First-principles data

According to HSE06, chalcopyrite zinc tin nitride (+1% biaxial strain parallel to (001)) has a strain perpendicular to the (001) plane of -1.175 %.
At the r2SCAN level, Si7C (P-4m2) (+0.5% biaxial strain parallel to (001)) shows a strain perpendicular to the (001) plane of -0.354 %.
According to PBEsol, TiSiO4 (I-4) (-1% biaxial strain in the (001) plane) has a strain perpendicular to the (001) plane of 1.489 %.
At the r2SCAN level, BaMgIn3 (I-4m2) (+0.5% biaxial strain parallel to (001)) shows a strain perpendicular to the (001) plane of -0.314 %.
At the r2SCAN level, MgZn2O3 (I-4m2) (-1% biaxial strain in the (001) plane) shows a strain perpendicular to the (001) plane of 1.525 %.
According to r2SCAN, ordered Mg0.5Zn0.5S (P-4m2) (+2% biaxial strain parallel to (001)) has a strain perpendicular to the (001) plane of -2.570 %.
At the r2SCAN level, VNi6Bi (P4/mmm) (-1% biaxial strain in the (001) plane) shows a strain perpendicular to the (001) plane of 1.226 %.
According to r2SCAN, CsKRb2Li4Te4 (I4mm) (-0.75% biaxial strain parallel to (001)) has a strain perpendicular to the (001) plane of 0.714 %.
According to r2SCAN, GaAl6BN8 (P-4m2) (+2% biaxial strain parallel to (001)) has a strain perpendicular to the (001) plane of -2.130 %.
According to r2SCAN, AgCu8 (I4/mmm) (+0.8% biaxial strain parallel to (001)) has a strain perpendicular to the (001) plane of -1.196 %.
According to HSE06, Cs2KMoBrF5 (I4mm) (+1.5% biaxial strain parallel to (001)) has a strain perpendicular to the (001) plane of -1.641 %.
According to r2SCAN, CaPdAl6 (P4/mmm) (-0.8% biaxial strain parallel to (001)) has a strain perpendicular to the (001) plane of 0.911 %.
According to r2SCAN, Ga3PAs2 (I-4m2) (-1.2% biaxial strain parallel to (001)) has a strain perpendicular to the (001) plane of 1.024 %.
At the r2SCAN level, Ba6InGaO10 (I-42m) (+3% biaxial strain parallel to (001)) shows a strain perpendicular to the (001) plane of -2.591 %.
At the HSE06 level, Mg3BN3 (P4/mmm) (-1.5% biaxial strain in the (001) plane) shows a strain perpendicular to the (001) plane of 0.556 %.
According to r2SCAN, Ga2Se3 (I41md) (+2.4% biaxial strain in the (001) plane) has a strain perpendicular to the (001) plane of -1.116 %.
According to r2SCAN, BeZnS2 (P-4m2) (-1.5% biaxial strain parallel to (001)) has a strain perpendicular to the (001) plane of 1.531 %.
According to r2SCAN, Al2AsSb (P-4m2) (+1.2% biaxial strain in the (001) plane) has a strain perpendicular to the (001) plane of -1.144 %.
According to r2SCAN, SrNiSi (P4/nmm) (+1% biaxial strain parallel to (001)) has a strain perpendicular to the (001) plane of -0.971 %.
According to r2SCAN, InAl2NAs2 (I-4m2) (+3% biaxial strain parallel to (001)) has a strain perpendicular to the (001) plane of -3.715 %.
According to HSE06, Na2MnSnS4 (I-4) (+2% biaxial strain parallel to (001)) has a strain perpendicular to the (001) plane of -4.175 %.
At the HSE06+D3 level, SiSSe (C2/m) (-4.5% biaxial strain parallel to (001)) shows a strain perpendicular to the (001) plane of 0.993 %.
At the r2SCAN level, tetragonal zircon bismuth vanadate (I4_1/amd) (+0.8% biaxial strain parallel to (001)) shows a strain perpendicular to the (001) plane of -0.498 %.
According to HSE06, zircon-type LuVO4 (I41/amd) (+1.6% biaxial strain in the (001) plane) has a strain perpendicular to the (001) plane of -0.839 %.
At the r2SCAN level, ordered MgS0.8Te0.2 (I-4m2) (-2% biaxial strain parallel to (001)) shows a strain perpendicular to the (001) plane of 2.896 %.
At the r2SCAN level, In2SnS (I-42d) (-0.75% biaxial strain in the (001) plane) shows a strain perpendicular to the (001) plane of 0.808 %.
At the r2SCAN level, AlBP2 (P-4m2) (+1% biaxial strain parallel to (001)) shows a strain perpendicular to the (001) plane of -0.584 %.
According to r2SCAN, Ba2HfS4 (I4/mmm) (-1.5% biaxial strain parallel to (001)) has a strain perpendicular to the (001) plane of 0.820 %.
At the r2SCAN level, SrFeCoSi2 (I-4m2) (+1.5% biaxial strain parallel to (001)) shows a strain perpendicular to the (001) plane of -1.375 %.
At the r2SCAN level, AgIn3Sb2Te2 (P-4m2) (+2% biaxial strain parallel to (001)) shows a strain perpendicular to the (001) plane of -2.442 %.
According to r2SCAN, Al2BAs3 (I-4m2) (-0.75% biaxial strain in the (001) plane) has a strain perpendicular to the (001) plane of 0.540 %.
According to r2SCAN, BeCN2 (I-4m2) (+1.5% biaxial strain in the (001) plane) has a strain perpendicular to the (001) plane of -0.532 %.